Simulation summary

crystal  symmetry  case  experiment  method  result
ordered Sn0.25Ge0.25Si0.5O2  Cmm2  -  -  PBEsol  lattice parameter along the a axis 6.139 angstrom; b 6.275 angstrom; lattice parameter c 5.773 angstrom; density ρ 5.607 g/cm3; mean nearest-neighbor separation 1.819 angstrom
NbSbSe4  Cmmm  -  -  PBE  lattice parameter along the a axis 9.223 angstrom; b 9.348 angstrom; lattice parameter c 3.822 angstrom; density ρ 5.348 g/cm3; mean nearest-neighbor separation 2.623 angstrom
2H β-gallium selenide  -  (0001) in-plane biaxial strain of -1%  unstrained GaSe (hexagonal, P63/mmc): a = 3.755, c = 15.94 Å, density 5.03 g/cm³  PBE+D3(BJ)  lattice parameter along the a axis 3.733 angstrom; lattice parameter c 16.03 angstrom; density ρ 5.106 g/cm3; mean nearest-neighbor separation 2.454 angstrom; shortest Ga–X distance (X in the first shell) 2.441 angstrom; maximum distance from Ga to its first-shell neighbors 2.466 angstrom
Zr3RuFe intermetallic  P6_3/m  -  -  PBE  lattice parameter along the a axis 6.900 angstrom; lattice parameter c 4.745 angstrom
ScTaPt2 intermetallic  Amm2  -  -  PBEsol  lattice parameter along the a axis 4.538 angstrom; b 2.897 angstrom; lattice parameter c 10.25 angstrom; density ρ 15.19 g/cm3; mean nearest-neighbor separation 2.682 angstrom
Ga3N2As  P3m1  -  -  PBEsol  lattice parameter along the a axis 3.423 angstrom; lattice parameter c 17.29 angstrom; density ρ 5.908 g/cm3; mean nearest-neighbor separation 2.052 angstrom
WO3 (tungsten trioxide)  P4/nmm  uniaxial strain ε = +0.75% along [001]  unstrained WO3 (P21/c): density 7.16 g/cm³ (specific gravity); unstrained WO3 (α (tetragonal), P4/nmm): a = 5.25, c = 3.915 Å (phase stable 720 to 900 C)  PBEsol  lattice parameter along the a axis 5.331 angstrom; lattice parameter c 3.943 angstrom; density ρ 6.872 g/cm3; mean nearest-neighbor separation 1.835 angstrom; shortest O–X distance (X in the first shell) 1.769 angstrom; maximum distance from O to its first-shell neighbors 1.901 angstrom
lithium cobalt tin oxide LiCoSnO4  Imma  -  -  PBE+U  lattice parameter along the a axis 5.844 angstrom; b 6.282 angstrom; lattice parameter c 8.413 angstrom